First-principles data

Crystal & Symmetry & Functional & Result \\
\hline
EuAg5In & Pnma & DFT-r2SCAN & partial DOS of Eu 5d states at EF per eV and Eu atom 0.53; partial DOS of Eu 4f states at EF per eV and Eu atom 0.52; partial DOS of Ag 4d states at EF per eV and Ag atom 0.045; partial DOS of In 5s states at EF per eV and In atom 0.059; partial DOS of In 5p states at EF per eV and In atom 0.84 \\
LaEu2SnN & P4/mmm & r²SCAN+rVV10 & partial DOS of La 5d states at EF per eV and La atom 0.12; partial DOS of La 4f states at EF per eV and La atom 0.016; partial DOS of Eu 5d states at EF per eV and Eu atom 0.080; partial DOS of Eu 4f states at EF per eV and Eu atom 1.31; partial DOS of Sn 5s states at EF per eV and Sn atom 0.002; partial DOS of Sn 5p states at EF per eV and Sn atom 0.071 \\
Ca2MgPd4Ge3 & P-4m2 & DFT-r2SCAN & partial DOS of Ca 3d states at EF per eV and Ca atom 0.42; partial DOS of Pd 4d states at EF per eV and Pd atom 0.30; partial DOS of Ge 4s states at EF per eV and Ge atom 0.047; partial DOS of Ge 4p states at EF per eV and Ge atom 0.70 \\
Fe2Co2Ni5 & C2/m & DFT-r2SCAN & partial DOS of Fe 3d states at EF per eV and Fe atom 0.52; partial DOS of Co 3d states at EF per eV and Co atom 0.92; partial DOS of Ni 3d states at EF per eV and Ni atom 0.62 \\